DFT results

Crystal & System & Method & Remark & In 1s XPS binding energy shift (initial-state approximation) referenced to the mean of all In sites in the defect-free film [eV] & In 1s BE shift (initial state only, same atom, defective minus pristine) [eV] \\
\hline
amorphous-phase InGaZnO$_4$ & In atom (bonded to 6 O; 3.77 Å from the defect) at an O vacancy holding one H (charge +1; as H on metal; the missing O was bonded to 3 In and 1 Zn; nearest metals Zn at 1.8 Å, In at 2.2 Å, In at 2.3 Å, In at 2.5 Å and Zn at 3.0 Å) & r2SCAN meta-GGA & not checked against measurements; a learned potential made the glass; without the cell's charged background, about 0.2 eV higher per unit of positive charge; with the core hole its sign may differ & 0.01 & 0.05 \\
In-Ga-O in the amorphous phase (In:Ga at. ratio 3:1) & In atom (bonded to 4 O; 3.46 Å from the defect) at an O vacancy (charge +2; the missing O was bonded to 2 In and 1 Ga; nearest metals In at 2.1 Å, Ga at 2.4 Å, In at 2.8 Å, In at 3.1 Å and In at 3.5 Å) & r2SCAN meta-GGA & not checked against measurements; a learned potential made the glass; includes a lasting rearrangement of the glass; without the cell's charged background, about 0.2 eV higher per unit of positive charge; with the core hole its sign may differ & 0.02 & -0.23 \\
amorphous In2O3 & In atom (bonded to 6 O; 2.88 Å from the defect) at interstitial H (charge +1; as a hydroxyl; nearest metals In at 2.9 Å, In at 2.9 Å, In at 2.9 Å, In at 3.1 Å and In at 3.1 Å) & r2SCAN meta-GGA & not checked against measurements; a learned potential made the glass; without the cell's charged background, about 0.2 eV higher per unit of positive charge; with the core hole its sign may differ & 0.08 & 0.19 \\
amorphous 5:1:3 indium-gallium-zinc oxide & In atom (bonded to 5 O; 2.82 Å from the defect) at an O vacancy holding two H (charge +2; as one H on metal and a hydroxyl; the missing O was bonded to 3 In and 1 Ga; nearest metals Ga at 1.8 Å, In at 2.3 Å, In at 2.3 Å, In at 2.3 Å and In at 3.5 Å) & r2SCAN meta-GGA & not checked against measurements; a learned potential made the glass; without the cell's charged background, about 0.2 eV higher per unit of positive charge; with the core hole its sign may differ & 0.28 & -0.05 \\
amorphous 1:1:2 indium-gallium-zinc oxide & In atom (bonded to 4 O and 1 H; to 5 O without the defect; 1.80 Å from the defect) at an O vacancy holding two H (charge 0; as two H on metals; the missing O was bonded to 3 In and 1 Zn; nearest metals In at 2.1 Å, Zn at 2.3 Å, In at 2.5 Å, In at 2.6 Å and Zn at 3.4 Å) & r2SCAN meta-GGA & not checked against measurements; a learned potential made the glass; includes a lasting rearrangement of the glass; with the core hole its sign may differ & 0.24 & 0.03 \\
amorphous 4:1:1 indium-gallium-zinc oxide & In atom (bonded to 6 O; 2.97 Å from the defect) at interstitial H (charge +1; as a hydroxyl; nearest metals In at 2.7 Å, In at 2.8 Å, In at 2.9 Å, In at 3.0 Å and In at 3.1 Å) & r2SCAN meta-GGA & not checked against measurements; a learned potential made the glass; includes a lasting rearrangement of the glass; without the cell's charged background, about 0.2 eV higher per unit of positive charge; with the core hole its sign may differ & -0.02 & 0.12 \\
amorphous 10:1:1 indium-gallium-zinc oxide & In atom (bonded to 6 O; 3.39 Å from the defect) at interstitial H (charge +1; as a hydroxyl; nearest metals In at 2.5 Å, In at 2.7 Å, Ga at 2.7 Å, In at 2.8 Å and In at 2.9 Å) & r2SCAN meta-GGA & not checked against measurements; a learned potential made the glass; includes a lasting rearrangement of the glass; without the cell's charged background, about 0.2 eV higher per unit of positive charge; with the core hole its sign may differ & -0.09 & 0.18 \\
In-Zn-O in the amorphous phase (In:Zn at. ratio 1:1) & In atom (with a share of the trapped electrons; neighbours O at 2.25, 2.26, 2.31, 2.33 and 2.50 Å; nearest metal Zn at 3.04 Å; 2.6 Å from the defect) at interstitial H (charge -1; as a hydroxyl; nearest metals In at 2.6 Å, Zn at 2.6 Å, In at 2.6 Å, Zn at 2.7 Å and In at 2.9 Å) & r2SCAN meta-GGA & not checked against measurements; a learned potential made the glass; it may ionize in a larger cell; metals trap two of the electrons, and in HSE06 such forms are almost never as stable as charge +1; without the cell's charged background, about 0.2 eV higher per unit of positive charge; with the core hole its sign may differ & 0.42 & 0.30 \\
amorphous 2:2:1 indium-gallium-zinc oxide & In atom (bonded to 5 O and 1 H; to 5 O without the defect; 2.04 Å from the defect) at interstitial H (charge -1; as H on metal; nearest metals Ga at 1.8 Å, Zn at 1.9 Å, In at 2.0 Å, Ga at 3.3 Å and Zn at 3.7 Å) & r2SCAN meta-GGA & not checked against measurements; a learned potential made the glass; usually not the lowest form at this charge; without the cell's charged background, about 0.2 eV higher per unit of positive charge; with the core hole its sign may differ & -0.03 & 0.35 \\
amorphous In-Ga-Zn oxide (In:Ga:Zn = 1:1:4) & In atom (bonded to 5 O; 3.93 Å from the defect) at interstitial H (charge -1; as H on metal; nearest metals Ga at 1.5 Å, Ga at 2.3 Å, Zn at 2.5 Å, Zn at 3.0 Å and Ga at 3.1 Å) & r2SCAN meta-GGA & not checked against measurements; a learned potential made the glass; usually not the lowest form at this charge; without the cell's charged background, about 0.2 eV higher per unit of positive charge; with the core hole its sign may differ & 0.10 & -0.04 \\
In-Ga-O in the amorphous phase (In:Ga at. ratio 1:2) & In atom (neighbours O at 2.12, 2.15, 2.16 and 2.26 Å; H at 1.77 Å; nearest metal Ga at 2.99 Å; 1.77 Å from the defect) at interstitial H (charge -1; as H on metal; nearest metals In at 1.8 Å, Ga at 1.9 Å, Ga at 3.2 Å, In at 3.3 Å and Ga at 3.7 Å) & r2SCAN meta-GGA & not checked against measurements; a learned potential made the glass; usually not the lowest form at this charge; without the cell's charged background, about 0.2 eV higher per unit of positive charge; with the core hole its sign may differ & -0.22 & -0.33 \\
amorphous 3:1:1 indium-gallium-zinc oxide & In atom (bonded to 6 O; 3.77 Å from the defect) at an O vacancy (charge +2; the missing O was bonded to 2 In and 2 Zn; nearest metals In at 2.2 Å, In at 2.3 Å, Zn at 2.4 Å, Zn at 2.8 Å and Zn at 3.0 Å) & r2SCAN meta-GGA & not checked against measurements; a learned potential made the glass; without the cell's charged background, about 0.2 eV higher per unit of positive charge; with the core hole its sign may differ & 0.15 & -0.07 \\
amorphous 2:1:1 indium-gallium-zinc oxide & In atom (with a share of the trapped electrons; neighbours O at 2.16, 2.18, 2.19, 2.23 and 2.65 Å; nearest metal In at 2.83 Å; 5.0 Å from the defect) at interstitial H (charge -1; as a hydroxyl; nearest metals Zn at 2.3 Å, In at 2.6 Å, In at 2.7 Å, In at 3.0 Å and In at 3.0 Å) & r2SCAN meta-GGA & not checked against measurements; a learned potential made the glass; it may ionize in a larger cell; metals trap two of the electrons, and in HSE06 such forms are almost never as stable as charge +1; without the cell's charged background, about 0.2 eV higher per unit of positive charge; with the core hole its sign may differ & -0.15 & -0.25 \\
amorphous 4:2:3 indium-gallium-zinc oxide & In atom (bonded to 4 O; to 5 O without the defect; 2.93 Å from the defect) at an O vacancy holding one H (charge +1; as H on metal; the missing O was bonded to 2 In and 1 Ga; nearest metals Ga at 1.6 Å, In at 2.1 Å, In at 2.9 Å, In at 3.1 Å and Ga at 3.2 Å) & r2SCAN meta-GGA & not checked against measurements; a learned potential made the glass; without the cell's charged background, about 0.2 eV higher per unit of positive charge; with the core hole its sign may differ & 0.24 & 0.02 \\
amorphous 3:1:2 indium-gallium-zinc oxide & In atom (bonded to 5 O; 2.72 Å from the defect) at interstitial H (charge +1; as a hydroxyl; nearest metals In at 2.6 Å, In at 2.6 Å, In at 2.7 Å, Ga at 2.8 Å and Ga at 2.9 Å) & r2SCAN meta-GGA & not checked against measurements; a learned potential made the glass; without the cell's charged background, about 0.2 eV higher per unit of positive charge; with the core hole its sign may differ & 0.25 & 0.22 \\
amorphous In-Ga oxide (In:Ga = 2:1) & In atom (neighbours O at 2.06, 2.18, 2.21, 2.34 and 2.52 Å; H at 1.76 Å; nearest metal Ga at 3.25 Å; 1.76 Å from the defect) at interstitial H (charge -1; as H on metal; nearest metals In at 1.8 Å, In at 2.2 Å, Ga at 2.3 Å, In at 2.6 Å and Ga at 3.5 Å) & r2SCAN meta-GGA & not checked against measurements; a learned potential made the glass; usually not the lowest form at this charge; without the cell's charged background, about 0.2 eV higher per unit of positive charge; with the core hole its sign may differ & 0.16 & -0.10 \\
amorphous In-Zn oxide (In:Zn = 2:1) & In atom (bonded to 5 O and 1 H; to 6 O without the defect; 1.84 Å from the defect) at an O vacancy holding one H (charge +1; as H on metal; the missing O was bonded to 3 In and 1 Zn; nearest metals Zn at 2.2 Å, In at 2.2 Å, In at 2.3 Å, In at 2.3 Å and Zn at 3.4 Å) & r2SCAN meta-GGA & not checked against measurements; a learned potential made the glass; without the cell's charged background, about 0.2 eV higher per unit of positive charge; with the core hole its sign may differ & 0.36 & 0.30 \\
amorphous In-Ga-Zn oxide (In:Ga:Zn = 1:2:1) & In atom (bonded to 5 O and 1 H; to 5 O without the defect; 1.90 Å from the defect) at interstitial H (charge -1; as H on metal; nearest metals Zn at 1.8 Å, In at 1.9 Å, Zn at 2.8 Å, Ga at 3.0 Å and Zn at 3.2 Å) & r2SCAN meta-GGA & not checked against measurements; a learned potential made the glass; usually not the lowest form at this charge; includes a lasting rearrangement of the glass; without the cell's charged background, about 0.2 eV higher per unit of positive charge; with the core hole its sign may differ & -0.12 & -0.41 \\
amorphous In-Ga-Zn oxide (In:Ga:Zn = 5:1:6) & In atom (bonded to 5 O; 3.25 Å from the defect) at an O vacancy holding two H (charge +2; as one H on metal and a hydroxyl; the missing O was bonded to 1 In, 1 Ga and 1 Zn; nearest metals Zn at 1.7 Å, Ga at 2.0 Å, In at 2.8 Å, Zn at 3.3 Å and Zn at 3.3 Å) & r2SCAN meta-GGA & not checked against measurements; a learned potential made the glass; without the cell's charged background, about 0.2 eV higher per unit of positive charge; with the core hole its sign may differ & -0.15 & 0.17 \\
In-Ga-O in the amorphous phase (In:Ga at. ratio 1:1) & In atom (bonded to 6 O; 2.04 Å from the defect) at an O vacancy (charge +2; the missing O was bonded to 1 In and 3 Ga; nearest metals In at 2.0 Å, Ga at 2.3 Å, Ga at 2.5 Å, Ga at 2.6 Å and Ga at 2.9 Å) & r2SCAN meta-GGA & not checked against measurements; a learned potential made the glass; without the cell's charged background, about 0.2 eV higher per unit of positive charge; with the core hole its sign may differ & 0.08 & -0.09 \\
amorphous 2:1:2 indium-gallium-zinc oxide & In atom (bonded to 5 O; 3.00 Å from the defect) at interstitial H (charge -1; as H on metal; nearest metals Zn at 1.8 Å, In at 1.8 Å, Zn at 3.0 Å, Ga at 3.0 Å and In at 3.0 Å) & r2SCAN meta-GGA & not checked against measurements; a learned potential made the glass; usually not the lowest form at this charge; includes a lasting rearrangement of the glass; without the cell's charged background, about 0.2 eV higher per unit of positive charge; with the core hole its sign may differ & -0.12 & 0.03 \\
amorphous 1:3:2 indium-gallium-zinc oxide & In atom (bonded to 5 O and 1 H; to 5 O without the defect; 1.83 Å from the defect) at interstitial H (charge -1; as H on metal; nearest metals Zn at 1.8 Å, In at 1.8 Å, Ga at 2.6 Å, Zn at 2.9 Å and Zn at 3.0 Å) & r2SCAN meta-GGA & not checked against measurements; a learned potential made the glass; usually not the lowest form at this charge; without the cell's charged background, about 0.2 eV higher per unit of positive charge; with the core hole its sign may differ & -0.40 & -0.32 \\
amorphous 1:4:1 indium-gallium-zinc oxide & In atom (with a share of the trapped electrons; neighbours O at 2.11, 2.23, 2.27 and 2.46 Å; nearest metal Ga at 2.66 Å; 4.24 Å from the defect) at interstitial H (charge -1; as a hydroxyl; nearest metals Ga at 2.4 Å, Ga at 2.5 Å, Ga at 2.9 Å, In at 3.1 Å and Ga at 3.3 Å) & r2SCAN meta-GGA & not checked against measurements; a learned potential made the glass; metals trap two of the electrons, and in HSE06 such forms are almost never as stable as charge +1; without the cell's charged background, about 0.2 eV higher per unit of positive charge; with the core hole its sign may differ & -0.22 & -0.17 \\